Calculated properties

When the 24 In atoms in a-InGaZnO4 model prepared by cooling at 270 K/ps (defect-free, melt-quenched sample 5) is calculated with HSE06 on r2SCAN geometries (remark: such values missed their lab check, which had only other elements; a learned potential made the glass), the mean size of the quadrupole coupling C_Q of ¹¹⁵In (over all) is 227 MHz, the mean size of the quadrupole coupling C_Q of ¹¹⁵In (over the 14 bonded to 5 O) is 247 MHz and the mean size of the quadrupole coupling C_Q of ¹¹⁵In (over the 9 bonded to 6 O) is 186 MHz.

When an O atom (bonded to 3 Al at 1.77 to 1.92 Å; 5.0 Å into the amorphous Al2O3 from the interface) in a stack of amorphous Al2O3 on amorphous InGaZn4O7 is calculated with HSE06 ΔSCF (remark: atoms' shifts narrowly missed their lab check; one small model of the interface; includes this model's interface dipole), the core-level O 1s binding-energy shift (relative to the mean line inside the amorphous InGaZn4O7) is 0.12 eV.

When cleavage of iodine from surface-bound SiCl3I, with SiCl3 and I both staying adsorbed, on CoSi2(111) terminated by silicon is calculated with rev-vdW-DF2 (remark: not checked against measurements), the reaction energy (each species adsorbed separately) is -1.39 eV.

When [Cu(C2F3O2)(H2O)5]+ in water (octahedral, doublet, ligand bound by 1 carboxyl O; ligand, in any protonation state: trifluoroacetate) is calculated with B3LYP-D4/C-PCM with no outer waters, the O-H bond length of the most positive H is 0.973 Å, the zero-point energy is 392.5 kJ/mol and the coordination number of Cu is 6.

When single W atom on free-standing ML h-BN with an B-rich 5-7 tilt grain boundary (B-B bonds, misorientation 21.8°) is calculated with HSE06+rVV10 on r2SCAN+rVV10 geometries (remark: the same calculation in r2SCAN+rVV10 missed its lab check), the binding energy (at its deepest site, against the free atom, positive if bound) is 0.90 eV, the energy relative to the free atom (at the transition state for passing through) is 0.95 eV, the energy relative to an adatom on the pristine sheet (at its deepest site) is -0.57 eV and the energy relative to an adatom on the pristine sheet (at the transition state for passing through) is 1.27 eV.

We ran ωB97M-V//ωB97X-D3(BJ) on I atom loss from gas-phase ZrCl2I⁻ to give ZrCl2⁻ (remark: not checked against measurements; includes a large, rough spin-orbit shift; a ground state's spin is unsure) and found that its dissociation energy at 0 K is 3.73 eV.

We ran HSE06 ΔSCF on r2SCAN geometries on an O atom (neighbours Ga at 1.87 Å (which has 4 O), In at 2.15 Å (5 O), In at 2.17 Å (5 O); 2.83 Å from the defect) at an O vacancy holding one H (charge +1; as H on metal; the missing O was bonded to 1 In, 1 Ga and 2 Zn; nearest metals Zn at 2.0 Å, Zn at 2.0 Å, In at 2.5 Å, Ga at 2.9 Å and Ga at 3.2 Å) in amorphous phase of In-Ga-Zn-O with 3:1:2 cation stoichiometry (remark: not checked against measurements; a learned potential made the glass; without the cell's charged background, about 0.2 eV higher per unit of positive charge) and found that its core-level O 1s binding-energy shift (relative to its element's mean in the defect-free film) is 0.32 eV.

We ran RPBE + transition-state theory with r2SCAN vibrations on Al3Ni2 [P-3m1] (0.2 at.% Ni-rich) (remark: the same calculation in r2SCAN missed its lab check on diffusion in compounds; leaves out a mechanism that could be faster; a lower path may exist) and found that its Arrhenius activation energy at 300 °C of the net-transport (not tracer) diffusivity of Ni (in the basal plane) is 2.31 eV, its log10 of the net-transport (not tracer) diffusivity of Ni in cm²/s at 100 °C (in the basal plane) is -34.0, its log10 of the net-transport (not tracer) diffusivity of Ni in cm²/s at 300 °C (in the basal plane) is -23.1 and its log10 of the net-transport (not tracer) diffusivity of Ni in cm²/s at 400 °C (in the basal plane) is -20.1.

We ran HSE06 + Boltzmann transport with a constant mean free path on YTe3 (yttrium tritelluride) [Cmcm] (r2SCAN-relaxed structure, a < c < b) (remark: the same calculation in r2SCAN missed its lab check; without dispersion, so weakly bound layers or chains may lie too far apart; so anisotropic that a polycrystal's value can lie far from the mean; numerically unsure, as it hardly conducts in one direction) and found that its apparent carrier density from the size of the mean Hall coefficient at 295 K is 1.88 ×10²² cm⁻³.

When the formation of surface-bound Ta(N(CH3)2)2 and N(CH3)2 fragments from adsorbed Ta(N(CH3)2)3 on the (110) face of Al3Ta terminated by Al atoms is calculated with harmonic transition-state theory on optB88-vdW//rev-vdW-DF2 (remark: the same calculation in rev-vdW-DF2 missed its lab check on barriers), the log10 of the forward rate constant in s⁻¹ (200 °C) is 2.8, the log10 of the forward rate constant in s⁻¹ (300 °C) is 4.6, the log10 of the forward rate constant in s⁻¹ (400 °C) is 5.9 and the log10 of the backward rate constant in s⁻¹ (300 °C, per site at unit coverages) is 2.5.

We ran r2SCAN+rVV10 on P42/nmc-phase ZrO2 with 12.5% Gd and 6.25% Si cation substitution, compensated by vacancies on 3.12% of the O sites (zero external stress, random alloy modelled by one Zr26Gd4Si2O62 SQS) (remark: the tetragonal cell is distorted, and is tetragonal only on average) and found that its effective coordination number of O is 3.1 and its mean bond length of O is 2.098 Å.

When wurtzite-structure AlN with 50% of its cation sites occupied by Ga (zero external stress, random alloy modelled by one Al24Ga24N48 SQS) is calculated with PBEsol, the longitudinal sound speed along c at open circuit is 9.08 km/s.